Co(0001) at full monolayer H* coverage on fcc sites, reaction aniline → NHPh* + H* (by N-H scission), supercell area of 0.84 nm² by RPBE//r2SCAN+rVV10 (remark: not checked against measurements) → E(adsorbed products) − E(separated reactants) 2.24 eV
(Ga, Nb) co-doped monoclinic Hf<sub>0.5</sub>Zr<sub>0.5</sub>O<sub>2</sub> (P21/c) with 12.5% Ga and 12.5% Nb on the cation sites, zero stress, one Hf<sub>12</sub>Zr<sub>12</sub>Ga<sub>4</sub>Nb<sub>4</sub>O<sub>64</sub> special quasirandom structure (SQS) by DFT-r2SCAN (remark: not checked against measurements) → shortest cell edge in the pseudocubic setting 5.086 Å, length of the middle pseudocubic axis 5.107 Å, pseudocubic long-axis length 5.330 Å
gaseous RuCpH(CO)2, name: dicarbonyl(cyclopentadienyl)hydridoruthenium by ωB97X-D3(BJ) → θ(Cp-Ru-H) 120 degrees
V_O + S near the interface of a-SiO<sub>2</sub> on a-InGaZnO<sub>4</sub> (model 2), 5.7 Å from interface 1 on the amorphous SiO<sub>2</sub> side by DFT-r2SCAN (remark: one site in one model; not checked against measurements) → passivation reaction energy (negative if exothermic) exchanging atoms with orthorhombic S8 (Fermi level at mid-gap of amorphous InGaZnO4) -0.78 eV, energy change on passivating with H<sub>2</sub>S and liberating H<sub>2</sub> (negative if exothermic), E<sub>F</sub> at mid-gap of amorphous InGaZnO<sub>4</sub> -0.49 eV
Cu2O(100) with 5.6 bridging OH per nm² (a model of copper's native oxide), reaction O-H* + CoCp2 → O-Co(C5H5)* + CpH (CoCp2 = bis(cyclopentadienyl)cobalt), 1.43 nm² cell by r2SCAN+rVV10 (remark: this method missed its lab check on barriers; a spin crossing wasn't calculated) → E<sub>a</sub> from the adsorbed state 1.18 eV, transition-state energy relative to the separated reactants 0.39 eV
F at the Σ7 (321)[-111] symmetric tilt grain boundary in bcc Mo, areal solute density 1/0.93 nm⁻² by RPBE (remark: only its sign in r2SCAN was checked against measurements) → ΔW<sub>sep</sub> per solute atom (Rice-Wang), as-cleaved solute site, negative for embrittlement -3.42 eV
Hf<sub>0.5</sub>Zr<sub>0.5</sub>O<sub>2</sub>:Sc (Pca2₁, 6.25% cation-site substitution, 1.56% of O sites vacant for charge balance), ε = +3% (biaxial), (111) film, Hf<sub>15</sub>Zr<sub>15</sub>Sc<sub>2</sub>O<sub>63</sub> SQS supercell, uniform P reversal along the tetragonal-mediated path by r2SCAN+rVV10 → average anion displacement relative to the cations 0.450 Å, effective charge of an anion over its travel -1.94 e
gaseous COCl2, name: carbonyl chloride by ωB97X-D3(BJ) → zero-point energy 0.295 eV
gaseous Hf(NMe2)3(OMe), name: tris(dimethylamido)(methoxo)hafnium by ωB97M-V//ωB97X-D3(BJ) → energy of the optimised cation relative to the vertically ionised molecule -0.77 eV
the gas-phase silylation Mo((CH3)3CN)2(N(CH3)2)2 + Si2H6 → Mo((CH3)3CN)2(N(CH3)2)(SiH3) + SiH3N(CH3)2 by transition-state theory with Eckart tunneling on PBE0-D3(BJ)//ωB97X-D3(BJ) (remark: not checked against measurements) → common logarithm of the high-pressure limiting rate coefficient in cm³ molecule⁻¹ s⁻¹ at 100 °C -26.6, common logarithm of the high-pressure limiting rate coefficient in cm³ molecule⁻¹ s⁻¹ at 200 °C -24.6, common logarithm of the high-pressure limiting rate coefficient in cm³ molecule⁻¹ s⁻¹ at 300 °C -23.3, common logarithm of the high-pressure limiting rate coefficient in cm³ molecule⁻¹ s⁻¹ at 400 °C -22.3
Ti-doped polar orthorhombic ZrO<sub>2</sub> (Pca2₁) with Ti on 9.38% of cation sites, zero stress, one Zr<sub>29</sub>Ti<sub>3</sub>O<sub>64</sub> special quasirandom structure (SQS) by DFT-PBEsol (remark: not checked against measurements) → calculated E<sub>g</sub> (counting any defect levels) 3.04 eV
atomic H adsorbed on Si-terminated C54-TiSi2(111) precovered with 7.3 Cl per nm², 1.36 nm² cell by RPBE//rev-vdW-DF2 (remark: the same calculation in rev-vdW-DF2 missed its lab check on clean surfaces; the surface itself rearranges; the layer has a lower arrangement that the search missed; may include a further rebuilding of the surface) → E<sub>form</sub> (ref. H<sub>2</sub>(g)) -0.29 eV, change in adsorption energy relative to the clean surface (positive = weaker binding) -0.17 eV
(Ga, Ta)-codoped t-Hf<sub>0.5</sub>Zr<sub>0.5</sub>O<sub>2</sub> (P42/nmc) with dopants on 12.5% and 12.5% of cation sites, respectively, zero stress, one Hf<sub>12</sub>Zr<sub>12</sub>Ga<sub>4</sub>Ta<sub>4</sub>O<sub>64</sub> special quasirandom structure (SQS) by HSE06 on r2SCAN+rVV10 geometries (remark: not checked against measurements) → calculated E<sub>g</sub> (counting any defect levels) 5.30 eV
silicon (100) surface in the 2×1 reconstruction with one hydrogen atom bonded to each dimer atom, O atom (in C3H9HfO3; bonded to C and Hf; one of 3 alike) of the adsorbed product of the step Si-H* + Hf(OMe)4 → Si-Hf(OMe)3* + MeOH, adsorbed at an areal density of 0.85/nm² by r2SCAN ΔSCF on r2SCAN+rVV10 geometries (remark: not checked against measurements; the product may have lower forms) → binding-energy shift ΔE<sub>b</sub> of the O 1s photoemission peak, with O attached to C and Hf in gaseous hafnium(IV) methoxide as the reference -0.18 eV, initial-state part of the O 1s shift (relative to O bonded to C and Hf in gaseous Hf(OMe)4) 1.23 eV, final-state (screening) part of the O 1s shift (relative to O bonded to C and Hf in gaseous Hf(OMe)4) -1.41 eV
aminated (001)-oriented monoclinic HfO<sub>2</sub> with surface densities of 3.8 nm⁻² for bridging NH<sub>2</sub> and 3.8 nm⁻² for bridging OH, Br atom (bonded to Hf of the surface; accepting an H bond from N, accepting 2 H bonds from O) of reacted HBr (split into Br (on Hf) and H (on O)), adsorbed at an areal density of 0.95/nm² by HSE06 ΔSCF on r2SCAN+rVV10 geometries (remark: its lab check passed, but had no case like this; the surface is metastable, as it has a lower form; other products may be lower) → Br 3d5/2 core-level binding energy (CLBE, from the surface's pre-adsorption vacuum level, aligned to one measured peak) 72.83 eV
amorphous TiO<sub>2</sub> with 4.1 OH/nm², reaction O-H* + MoCl5 → O-MoCl4* + HCl at a full inhibitor layer of 3-hexyne (bound by hexyne + H* → C6H11*; 2.7 per nm²), less one molecule per cell,, supercell area of 1.46 nm² by r2SCAN+rVV10 (remark: not checked against measurements; an unconfirmed saddle; its electronic state is in doubt; one patch of a glass that a learned potential made) → transition-state energy relative to the separated reactants -0.33 eV, E<sub>a</sub> from the adsorbed state 1.11 eV, transition-state energy difference between the inhibited and uninhibited surfaces (inhibited − uninhibited, each at its best site) 0.65 eV